Computed values

With PET-OMAD-S (machine-learned potential), we obtain for Al5C3N (space group P6_3mc) (ε = +1% along [11-20], all other strain components zero) an energy relative to the unstrained cell of 1.077 meV/atom and a uniaxial stress, positive in tension of 3.036 GPa.

Calculations on tetragonal PbTiO3 (space group P4mm) (+1.2% shear strain between [100] and [001]) with LDA (remark: doubtful: it relaxed to a cell whose proportions differ from the given one's by over 8%) yield an energy relative to the unstrained cell of 0.335 meV/atom and a shear stress of 0.781 GPa.

Calculations on ordered Sc0.5In0.25Al0.25N (space group C2/m) (uniaxial strain ε = -2.4% along [100]) with PET-MAD-S 1.6 (machine-learned potential) yield an energy relative to the unstrained cell of 7.853 meV/atom and a uniaxial stress, positive in tension of -9.601 GPa.

Calculations on ordered Cd0.25Zn0.75S0.75Te0.25 (space group Cm) (uniaxial strain ε = +3% along [100]) with Stillinger-Weber (force field) yield an energy relative to the unstrained cell of 6.038 meV/atom and a uniaxial stress, positive in tension of 2.775 GPa.

Calculations on Na2GeMoN4 (space group I-4) (-1.6% uniaxial strain along [001]) with r2SCAN yield an energy relative to the unstrained cell of 0.615 meV/atom and a uniaxial stress, positive in tension of -0.860 GPa.

Calculations on SnGe3 (space group R3m) (+0.5% biaxial strain in the (0001) plane) with GFN1-xTB (tight binding) yield an energy relative to the unstrained cell of 0.459 meV/atom and a mean in-plane stress, positive in tension of 0.567 GPa.

Calculations on Cs2LiAlCl6 (space group Fm-3m) (+2.25% biaxial strain in the (111) plane, other dimensions held) with PET-OMAD-S+D3(BJ) (machine-learned potential) yield an energy relative to the unstrained cell of 5.050 meV/atom and a mean in-plane stress, positive in tension of 1.424 GPa.

Calculations on 2H-silicon carbide (space group P6_3mc) ([11-20]–[1-100] shear strain: +3.6%) with optB88-vdW yield an energy relative to the unstrained cell of 8.527 meV/atom and a shear stress of 7.075 GPa.

With LDA, we obtain for Li2H4O2BrI (space group Pmm2) (uniaxial strain ε = +0.5% along [001]) an energy relative to the unstrained cell of 0.040 meV/atom and a uniaxial stress, positive in tension of 0.200 GPa.

With r2SCAN, we obtain for chalcopyrite MgSiP2 (space group I-42d) (+1% uniaxial strain along [100]) an energy relative to the unstrained cell of 0.525 meV/atom and a uniaxial stress, positive in tension of 0.821 GPa.

With MACE-MPA-0 (machine-learned potential), we obtain for ordered In0.5Ga0.5P0.5Sb0.5 (space group P3m1) ([0001]–[1-100] shear strain: +6.75%) an energy relative to the unstrained cell of 8.481 meV/atom and a shear stress of 1.404 GPa.

With EAM (force field), we obtain for L1₂-ordered Pt3Ag ((001) plane strained biaxially by +2.4%) an energy relative to the unstrained cell of 10.51 meV/atom and a mean in-plane stress, positive in tension of 4.293 GPa.

With BEEF-vdW, we obtain for AgCu8 (space group I4/mmm) (+2.4% biaxial strain in the (001) plane) (remark: doubtful) an energy relative to the unstrained cell of 3.977 meV/atom.

With r2SCAN, we obtain for Ga4AlP4Sb (space group Imm2) (-3% biaxial strain in the (001) plane) an energy relative to the unstrained cell of 17.57 meV/atom and a mean in-plane stress, positive in tension of -4.464 GPa.

Calculations on ordered Cd0.6Zn0.4S0.8Se0.2 (space group R3m) (uniaxial strain ε = -0.5% along [11-20]) with r2SCAN+D3(BJ)-ATM yield an energy relative to the unstrained cell of 0.106 meV/atom and a uniaxial stress, positive in tension of -0.293 GPa.

Calculations on Cu4ZrS4 (space group I-42m) ((110) plane strained biaxially by +0.8%) with MACE-MPA-0 (machine-learned potential) yield an energy relative to the unstrained cell of 0.970 meV/atom and a mean in-plane stress, positive in tension of 1.019 GPa.

Calculations on Ba2Cu2STeSe (space group Cm) (+2% biaxial strain in the (001) plane, other dimensions held) with PET-MAD-S 1.6 (machine-learned potential) yield an energy relative to the unstrained cell of 6.381 meV/atom and a mean in-plane stress, positive in tension of 1.891 GPa.

With optB88-vdW, we obtain for Y2PdAg (space group P4/mmm) ((110) plane strained biaxially by -1%) an energy relative to the unstrained cell of 1.842 meV/atom and a mean in-plane stress, positive in tension of -1.208 GPa.

Calculations on WMo2S2Se4 (space group Cm) (uniaxial strain ε = +2.4% along [010]) with rVV10 yield an energy relative to the unstrained cell of 5.601 meV/atom and a uniaxial stress, positive in tension of 3.570 GPa.

With PET-OMat-S (machine-learned potential), we obtain for CoPdNi4 (space group P3m1) (+1.2% uniaxial strain along [11-20]) an energy relative to the unstrained cell of 1.144 meV/atom and a uniaxial stress, positive in tension of 2.588 GPa.

Calculations on zinc-blende AlAs (space group F-43m) (-2% biaxial strain in the (111) plane) with MACE-MPA-0+D3(BJ) (machine-learned potential) yield an energy relative to the unstrained cell of 9.844 meV/atom and a mean in-plane stress, positive in tension of -3.496 GPa.

With r2SCAN+SOC, we obtain for CaB2HfO6 (space group R-3c) ((0001) plane strained biaxially by -1.2%) an energy relative to the unstrained cell of 2.691 meV/atom and a mean in-plane stress, positive in tension of -3.189 GPa.

With r2SCAN, we obtain for calcium telluride (CaTe) (space group P6_3/mmc) (uniaxial strain ε = +1% along [1-100]) an energy relative to the unstrained cell of 0.546 meV/atom and a uniaxial stress, positive in tension of 0.555 GPa.

With vdW-DF2, we obtain for TiPd2 (space group I4/mmm) (uniaxial strain ε = +3% along [100]) (remark: doubtful) an energy relative to the unstrained cell of -2.520 meV/atom.